Simulation summary

Al5Ti (Cmmm, orthorhombic), v_Al⁰ (site 1 of 3), 36-atom supercell, Al-rich conditions by DFT-LDA (remark: doubtful: it includes the strain energy of another functional's geometry) -> E_f 1.31 eV